DFT results

According to DFT-r2SCAN, GdOH [P4/nmm, no. 129] (remark: doubtful) has a directionally averaged hole effective mass (harmonic mean) of 1.034 m₀.
According to GAM, Y3Zn2Al [P4/mmm] has an electronic density of states near the Fermi level (within about 0.2 eV) of 0.805 states/eV per atom.
According to DFT-r2SCAN, TiV3C2 [P3m1] has a ρ_calc of 5.518 g/cc, an average nearest-neighbor distance of 2.037 Å, a unit-cell edge length a of 2.914 Å, a unit-cell parameter c of 9.194 Å and a ⟨d⟩ from the V site to its 3 NNs of 2.023 Å.
At the DFT-HSE06 level, WAlO₄ [C2/m, no. 12] (-0.5% biaxial strain in the (010) plane) shows a lowest zone-center optical phonon frequency (negative if imaginary) of 158.2 1/cm.
At the DFT (LDA) level, Al2At3 [I41/amd] (remark: doubtful: the k-mesh, or the interpolation on it, may be too coarse) shows an electronic density of states near the Fermi level (within about 0.2 eV) of 0.478 states/eV per atom.
At the PET-OMAD-S (machine-learned potential) level, YRh₃P [I4mm, no. 107] shows a heat of formation of -0.95 eV atom⁻¹.
According to WC, Cs₂Li₄AsSb [Pmm2, no. 25] (remark: doubtful) has a directionally averaged hole effective mass (harmonic mean) of 0.363 m₀.
According to DFT-HSE06, Mg₃ZnAg₂ [P4/mmm, no. 123] has a C33 of 85.64 GPa, a C44 of 53.05 GPa and a Poisson's ratio (Hill) of 0.306.
According to LDA (VWN), TiTa₂Nb₃ [P4/mmm, no. 123] (on the lattice of TiTa2Mo3) has an electronic density of states near the Fermi level (within about 0.2 eV) of 1.524 states/eV per atom.
According to LDA (VWN), Al₅P₂AsN₂ [I-4m2, no. 119] (at 6 GPa) has a theoretical minimum direct band gap of 1.617 eV.
According to DFT (LDA), CuGeP2 [I-42d] (remark: without LO-TO splitting) has a highest Γ-point phonon frequency of 367 1/cm.
At the PBEsol+DMFT level, IrPt₂Pd [P4/mmm, no. 123] shows a largest screened d-shell local moment in the paramagnetic phase of 0.054 μ_B, a largest instantaneous d-electron local moment of 0.753 μ_B and a QP mass enhancement of 1.019.
According to DFT-PBEsol, MgBi2O6 [P-31m] has a lowest zone-center optical phonon frequency (negative if imaginary) of 47.75 1/cm, an average lattice thermal conductivity at 300 K of 6.007 W/mK, a basal-plane (⊥ c) lattice thermal conductivity at T = 300 K of 6.766 W/mK, a κ_L along the c axis at 300 K of 4.488 W/mK and a mean phonon thermal conductivity κ_ph at 300 K, excluding phonon-isotope scattering of 6.019 W/mK.
At the DFT-PBEsol level, Ti₂AlSn [I-4m2, no. 119] (remark: without LO-TO splitting) shows a highest Γ-point phonon frequency of 317 1/cm.
At the DFT-r2SCAN level, Hg₆S₃Se₂Te [P-4m2, no. 115] shows a ρ_calc of 7.649 g/cc, an average nearest-neighbor distance of 2.621 Å, a unit-cell edge length a of 4.340 Å, a unit-cell parameter c of 18.27 Å and a ⟨d⟩ from the Hg site to its 4 NNs of 2.653 Å.
At the optB86b-vdW level, Sr2Ag2PAs [P-6m2] (at 4 GPa) shows an atomic volume of 22.3 Å^3/atom.
At the WC level, Ga₄Sb₃P [P-43m, no. 215] shows a theoretical band-gap energy of 0.00 eV.
At the GFN1-xTB (tight binding) level, Al₃BAs₄ [R3m, no. 160] shows an atomic volume of 19.6 Å^3/atom.
At the DFT-r2SCAN level, Ba₂Lu₂O₅ [P4/mmm, no. 123] shows an atomic volume of 17.2 Å^3/atom.
At the DFT-r2SCAN level, In3BN4 [P-43m] (at 9 GPa) shows a theoretical minimum direct band gap of 0.838 eV.
According to DFT (LDA), CrGe₄ [Im-3m, no. 229] has a net magnetic moment μ of 0.32 μB per atom.
At the DFT-PBEsol level, Hf2AlC MAX phase [P63/mmc] shows a heat of formation of -0.73 eV atom⁻¹.
According to DFT-r2SCAN, Ca2RhAuN [P4/mmm] has a heat of formation of -0.81 eV atom⁻¹.
At the r²SCAN-L level, Ti₄WRu₃ [I4/mmm, no. 139] shows an electronic density of states near the Fermi level (within about 0.2 eV) of 0.762 states/eV per atom.
According to DFT-r2SCAN, Mg₂CdZnO₄ [P-4m2, no. 115] (remark: without LO-TO splitting) has a highest Γ-point phonon frequency of 629 1/cm.
At the WC level, NbZrTa2Ge2 [I4mm] (remark: doubtful: it includes the strain energy of another functional's geometry) shows a heat of formation of -0.52 eV atom⁻¹.
At the DFT-r2SCAN level, SrPdMnSiGe [C2, no. 5] shows an electronic density of states near the Fermi level (within about 0.4 eV) of 0.413 states/eV per atom, a spin polarization around the Fermi energy of 21.22 %, a highest Γ-point phonon frequency of the simulation cell of 306.5 1/cm, a maximum local spin moment of 3.789 μ_B and a mixing energy relative to SrPdMnGe₂ and SrPdMnSi₂ in the I-4m2 structure of -1.157 meV per atom.
According to DD-RSH-CAM, Ca3InAsO3 [P63/mmc] has a theoretical minimum direct band gap of 0.979 eV.
According to DFT-r2SCAN, BaFeTeO₆ [P312, no. 149] (remark: doubtful) has a net magnetic moment μ of 0.44 μB per atom.
According to HSE06+BSE, r-BN [R3m, no. 160] (+2% uniaxial strain along [11-20], other dimensions held) has a binding energy of the first direct exciton of 0.832 eV, a lowest optically allowed excitonic transition energy of 5.090 eV and a BSE refractive index at 589 nm of 2.223. When unstrained BN (hBN, P63/mmc) is measured, the exciton binding energy is 149 meV, or 0.149 eV (single crystal, optical absorption and cathodoluminescence). When unstrained BN (phase not stated) is measured, the refractive index is 2.1.
At the PET-OMat-S (machine-learned potential) level, Mg₃ZnO₄ [C2/m, no. 12] (+1.6% biaxial strain in the (010) plane) shows an E_strained − E_unstrained of 5.240 meV per atom and an avg. in-plane stress (+ = tension) of 5.232 GPa.
According to vdW-DF2, Mg₂HgPb [Fm-3m, no. 225] (remark: without LO-TO splitting) has a highest Γ-point phonon frequency of 108 1/cm.